* tetragonal Ba₂CuWO₆ (space group I4/mmm, #139): r2SCAN meta-GGA O 2p PDOS per atom integrated over occupied states 5.1, occupied O 2p band center relative to the valence band maximum -2.62 eV